A 2D form of GeSSe was studied in revPBE, where its ionization energy equals 5.8 eV. A 2D form of Ti2SSe3 was studied in PBEsol (remark: doubtful), where its ionization energy equals 6.1 eV. A 2D form of palladium selenite (+3% biaxial strain in its plane) was studied in HSE06, where its ionization energy equals 6.7 eV. A sheet of GeSb2SeTe3 (-0.5% uniaxial strain along a shortest lattice vector) was studied in PBE (remark: doubtful: the k-points may have missed a band edge, or a crossing of bands), where its ionization energy equals 4.9 eV. Within LDA, a 2D form of Ge2SSe (+0.5% uniaxial strain in its plane, at right angles to a shortest lattice vector) is found to have an ionization energy of 4.5 eV. A 2D form of GeBiInTe4 (+1.2% uniaxial strain along a shortest lattice vector) was studied in MS2 (remark: doubtful), where its ionization energy equals 5.2 eV. Within PBEsol, a 2D form of In3GaSe4 (remark: doubtful) is found to have an ionization energy of 5.9 eV. A 2D form of bismuth chloride oxide was studied in PBE, where its ionization energy equals 7.8 eV. Within PBE, a 2D form of P2SeS2 (on the lattice of As2SeS2) is found to have an ionization energy of 5.9 eV. Within HSE06@PBE, a 2D form of Bi2Se2Te (-2% biaxial strain in its plane) is found to have an ionization energy of 6.2 eV. Within HSE06@PBE, a sheet of GeTe is found to have an ionization energy of 4.4 eV. A 2D form of W2Se3S was studied in HSE06 (remark: doubtful), where its ionization energy equals 5.5 eV. A 2D form of Mo4S6TeSe (+1.5% biaxial strain in its plane) was studied in PBEsol (remark: doubtful), where its ionization energy equals 6.0 eV. Within LDA, a sheet of SnSe (remark: doubtful: the k-points may have missed a band edge, or a crossing of bands) is found to have an ionization energy of 4.3 eV. Within PBEsol, a 2D form of tungsten telluride (-0.8% uniaxial strain in its plane, at right angles to a shortest lattice vector) is found to have an ionization energy of 4.7 eV. A 2D form of antimony sulfide (-1% biaxial strain in its plane) was studied in HSE06, where its ionization energy equals 5.9 eV. Within PBEsol, a sheet of SnSb2Te4 (+2% biaxial strain in its plane) is found to have an ionization energy of 5.0 eV. A 2D form of CaMg2Br6 was studied in PW91, where its ionization energy equals 7.4 eV. Within RPBE, a 2D form of Zr2SSe3 is found to have an ionization energy of 5.7 eV. Within HSE06, a sheet of ZnSn3O4 (on the lattice of CdSn3O4) (remark: doubtful) is found to have an ionization energy of 5.7 eV. A 2D form of Hf2TiS6 was studied in PBEsol, where its ionization energy equals 6.1 eV. A sheet of Zr2SnPtSe8 was studied in PBE, where its ionization energy equals 5.6 eV. Within LDA, a 2D form of In2SeS (remark: doubtful) is found to have an ionization energy of 6.5 eV. Within LDA, a 2D form of Sn4S3Se (remark: doubtful) is found to have an ionization energy of 4.6 eV. Within PBEsol, a 2D form of molybdenum disulphide (+1.5% uniaxial strain along a shortest lattice vector) is found to have an ionization energy of 5.9 eV. Within PBE, a 2D form of Hf3S5Te (+1.5% biaxial strain in its plane) is found to have an ionization energy of 6.0 eV. A 2D form of Hf2S3Se was studied in r2SCAN, where its ionization energy equals 6.4 eV. Within HSE06, a 2D form of cesium fluoride is found to have an ionization energy of 6.5 eV. Within PBEsol, a 2D form of GeBi2Te4 (+1% uniaxial strain along a shortest lattice vector) (remark: doubtful) is found to have an ionization energy of 4.7 eV. A sheet of ZnCl2 (-1% biaxial strain in its plane) was studied in PBE+D3(BJ), where its ionization energy equals 7.9 eV. A 2D form of antimony(III) telluride was studied in PW91, where its ionization energy equals 4.8 eV. Within SCAN, a 2D form of BiSbSe2Te is found to have an ionization energy of 5.8 eV.